First-principles data

| Crystal | Space group | System | Functional | Remark | Result |
|---|---|---|---|---|---|
| GaAlSbAs | R3m | neutral Al self-interstitial, 28-atom cell, from the pure elements | PBEsol | - | ΔE$_{f}$ 1.97 eV |
| (010)-oriented Ti$_{2}$N$_{2}$O surface | Cmc2$_{1}$ | 9.0 Å film | WC | - | conduction band minimum below the vacuum level 2.33 eV |
| Sr8H8Br7Cl | C2/m | middle pair | LDA | doubtful: it includes the strain energy of another functional's geometry | pairwise interaction energy ΔE$_{int}$ (positive = repulsive) -0.016 eV |
| wurtzite CdS | P63mc | (11-20) surface, 6.2 Å film | PET-OMat-S (machine-learned potential) | - | surface energy σ 0.34 J/m² |
| Au | Fm-3m | neutral H interstitial, 27-atom cell | PBEsol | doubtful: the k-mesh, or the interpolation on it, may be too coarse | near-Fermi-level density of states (DOS, window half-width ≈ 0.4 eV) 0.279 states/eV per atom |
| Pt$_{3}$TeSe$_{5}$ | P31m | Fe replacing Pt, 1 in 9 | PBE | - | near-Fermi-level density of states (DOS, window half-width ≈ 0.4 eV) 0.380 states/eV per atom |
| SnPtSe$_{4}$ | C2/m | two-dimensional structure, 1 layer | rev-vdW-DF2 | - | calculated smallest valence-to-conduction band gap at the same k-point 1.183 eV |
| (001)-oriented MnP-type MoAs surface | Pnma | 12.8 Å film | PBE | - | calculated band gap E$_{g}$ 0.00 eV |
| (11-20)-oriented AuCd surface | R-3m | 10.5 Å film | optB88-vdW | - | workfunction 4.49 eV |
| SiGe$_{7}$ | P-43m | - | PBEsol | - | formation energy per atom 0.01 eV per atom |
| ZnCdTe2 | P-4m2 | - | PBEsol | - | calculated band gap E$_{g}$ 0.96 eV |
| Ga4TeSe2S | P3m1 | neutral Ga interstitial, 48-atom cell, from the pure elements | PBE+D3(BJ) | doubtful | ΔE$_{f}$ 1.45 eV |
| Ni$_{4}$Si$_{3}$Ge | Pm | - | LAK | - | near-Fermi-level density of states (DOS, window half-width ≈ 0.4 eV) 0.263 states/eV per atom |
| (100)-oriented Cd$_{2}$HgTe$_{3}$ surface | I-4m2 | 9.4 Å film | r²SCAN+D4 | - | VBM depth below vacuum 5.44 eV |
| KYS2 | R-3m | (11-20) surface, 8.1 Å film | PBE | - | surface energy σ 0.62 J/m² |
| CuAu-ordered InGaSb2 | P-4m2 | neutral Sb-on-Ga antisite, 32-atom cell, from the pure elements | PBE | doubtful: it includes the strain energy of another functional's geometry | ΔE$_{f}$ 1.75 eV |